DFT results

At the r2SCAN+rVV10//rev-vdW-DF2 level, the reaction H2O* → OH* + H* on Ru(0001) precovered with 2.0 CH2CHCHCH2 per nm² (1.02 nm² cell) (remark: not checked against measurements) shows a reaction energy at infinite separation of the adsorbed species of -0.67 eV.
According to rev-vdW-DF2, an ordered monolayer of the carboxylic acid C7H6O2 (R-COOH → RCOO* + ½ H2, R = phenyl) on pristine ZrN(100) (3.82 molecules per nm², 2 per cell) (remark: not checked against measurements) has a ΔE_rxn per molecule (vs uncoated surface + gas, negative if favourable) of -3.26 eV, a reaction energy per unit area relative to the uncoated surface and gas-phase molecules (negative = favorable) of -12.4 eV/nm² and a work function of the unfunctionalized surface of 2.73 eV.
According to LAK on r2SCAN geometries, an In atom (with a share of the trapped electrons; neighbours O at 2.16, 2.18, 2.43 and 2.59 Å; nearest metal Ga at 2.75 Å; 1.73 Å from the defect) at an O vacancy with one H 4.0 Å away (charge -1; as H on metal; the missing O was bonded to 1 In, 1 Ga and 1 Zn; the metals nearest to the vacant site are Ga at 1.4 Å, In at 1.7 Å, Zn at 2.2 Å, Zn at 3.3 Å and In at 3.5 Å) in a-InGaZnO4 (remark: such values missed their lab check, which had only other elements; a learned potential made the glass; metals trap two of the electrons, and in HSE06 such forms are almost never as stable as charge +1) has a ¹¹⁵In quadrupole coupling C_Q (eQV_zz/h) of -346 MHz and a η (EFG) of 0.67.
At the r2SCAN+rVV10 level, (Mg, Hf) co-doped layered hexagonal GaN with 8.33% Mg and 8.33% Hf on the cation sites, layers held flat (clamped to the wurtzite phase's (0001) plane at +2% biaxial strain, one quasi-random Ga40Mg4Hf4N48 cell) shows a Ga effective coordination number of 3.3, a d_mean(Ga), bond length of 1.904 Å, a Mg effective coordination number of 3.8, a d_mean(Mg), bond length of 2.038 Å, a Hf effective coordination number of 4.2 and a d_mean(Hf), bond length of 2.051 Å.
At the r²SCAN level, a Ge vacancy near the GeO2/Ge(001) interface (2.1 Å into the Ge from interface 1, at a site bonded to 4 Ge, Fermi level at the VBM of Ge, against Ge) (remark: one site in one model; the defect moves or rebonds away from this site; includes a wider rearrangement of the stack; not converged with the cell's size; not checked against measurements) shows a defect formation energy in charge state 0 of 1.40 eV, a defect formation energy in charge state -1 of 1.41 eV and a defect formation energy in charge state -2 of 1.62 eV.
At the GGA-PBEsol level, Si substituting for Ir at the coincidence interface of IrAl(110) with O-terminated α-quartz SiO2(0001) (one solute atom per 1.27 nm², matched at 10:6 surface cells, rotated by 0°, SiO2 strained by 1.4% and -0.6%) (remark: not checked against measurements; an idealized interface, with no sites tried inside the SiO2; the partner has distorted) shows a ΔE_seg for the lowest-energy segregation site, bulk IrAl substitutional reference (negative = attractive) of -5.60 eV.
At the ωB97X-D3(BJ) level, the TS for the gas-phase reaction of HCl with Si(NH2)4 to give NH3 and SiCl(NH2)3 (singlet path, step 2 of 2; second reactant: a molecular model of an amino group; surface modeled: silicon nitride) (remark: another of the model's groups binds in the highest saddle, which may lie too low) shows a Cl–H bond length (additional bond between the reactants) of 2.16 Å, a Mayer bond order of the extra chlorine–hydrogen bond connecting the two reactant fragments of 0.14 and a Hirshfeld charge of the first reactant fragment of -0.27 e.
According to HSE, a complex of antisite silicon on the hafnium sublattice and antisite silicon on the hafnium sublattice (Si_Hf–Si_Hf) in hafnium orthosilicate in I41/amd (charge +1, spin 1/2, about C1 symmetry, nucleus: O with 1 Si at 1.70 Å and 1 Hf at 2.35 Å, with the most spin) has a ¹⁷O HFC principal value A_ii (lowest in magnitude) of 88.0 MHz, an intermediate-magnitude principal value of the ¹⁷O hyperfine tensor of 91.2 MHz, a ¹⁷O principal hyperfine coupling constant (largest in magnitude) of -302 MHz and an A_iso^core(¹⁷O) of 110 MHz.